Simulation summary

K2Ga3Te4 in C2/m by r2SCAN+rVV10 → net magnetic moment 0.0 μB per atom
potassium acid sulfate in P1 by DFT-r2SCAN → net magnetic moment 0.0 μB per atom
iridium trifluoride in R-3c by DFT-PBE → net magnetic moment 0.0 μB per atom
Mg2NiPt in I4/mmm by DFT-r2SCAN → net magnetic moment 0.0 μB per atom
Fe2CuBe3 in P6_3/mmc by DFT-PBE → net magnetic moment 0.7 μB per atom
Ir5In12 in P4/mmm by DFT-r2SCAN → net magnetic moment 0.0 μB per atom
TbCo4B4 in P4_2/nmc by DFT-PBE (remark: 4f moments left out) → net magnetic moment 0.0 μB per atom
Sr7V2O10 in I4/mmm by r2SCAN+U → net magnetic moment 0.0 μB per atom
KMn2O4 in P2_1/m by DFT-PBE → net magnetic moment 0.7 μB per atom
CsHg2F6 in P4/mmm by DFT-HSE06 → net magnetic moment 0.0 μB per atom
PdPtSe2 in Pmmm by DFT-r2SCAN → net magnetic moment 0.0 μB per atom
Al2VO4 in Imma by DFT-HSE06 → net magnetic moment 0.0 μB per atom